Computed values

RPBE//rev-vdW-DF2 predicts that Rh(111) with adsorbed NH2N (remark: the same calculation in rev-vdW-DF2 missed its lab check) has a formation energy w.r.t. NH3(g) + H2(g) of 1.74 eV.
RPBE//rev-vdW-DF2 gives atomic Ru adsorbed on Ru(0001) precovered with 1.9 C6H6 per nm² (1.59 nm² surface supercell) (remark: the same calculation in rev-vdW-DF2 missed its lab check on clean surfaces) a formation energy relative to Ru(s) of 1.81 eV.
r2SCAN+rVV10//rev-vdW-DF2 predicts that SiOH adsorbed on Si-terminated Mo3Si(110) (remark: the same calculation in rev-vdW-DF2 missed its lab check) has a formation energy w.r.t. H2O(g) + SiH4(g) + H2(g) of -1.41 eV.
rev-vdW-DF2 gives Mo(111) with adsorbed CH3C(CH2)CH2 (remark: this method missed its lab check) a formation energy w.r.t. CH4(g) + H2(g) of 2.10 eV.
r2SCAN meta-GGA gives O-vacancy defect near the interface between HfO2 and Si(001) (3.8 Å into the amorphous HfO2 from interface 1, the upper (001) face of Si against HfO2, at a site bonded to 4 Hf, Fermi level at the VBM of Si, against O2 molecules) (remark: one site in one model; not checked against measurements) a formation energy, charge state +1 of 4.68 eV and a formation energy, charge state 0 of 6.25 eV.
r2SCAN meta-GGA predicts that near-interface oxygen vacancy in a-HfO2/a-InGa3Zn2O8 (interface 1, depth 6.3 Å into a-InGa3Zn2O8, CN(Ga) = 2, CN(In) = 1, Fermi energy at the a-InGa3Zn2O8 VBM, molecular O2 as reference) (remark: one site in one model; a nearby site is lower; a lower state of another sort isn't counted; a lower structure may be missing; not checked against measurements) has a formation energy, charge state +2 of 1.51 eV.
optB88-vdW//rev-vdW-DF2 gives Ni(111) with adsorbed CH3CH(CH3)NCH(O)CHNCH(CH3)CH3 (remark: the same calculation in rev-vdW-DF2 missed its lab check) a ΔE_form (ref. CH4(g), NH3(g), H2O(g), H2(g)) of 6.37 eV.
HISS gives F occupying the oxygen site in amorphous 5:1:3 In-Ga-Zn oxide (O site, original bond lengths 2.06 Å (Zn) and 2.09, 2.12, 2.46 Å (In), Fermi energy at the CBM, relative to ½F2 and ½O2) (remark: a learned potential made the glass; not checked against measurements; one site in one model) a formation energy of the defect in the +1 charge state of -1.20 eV and a formation energy of the defect in the -1 charge state of 0.29 eV.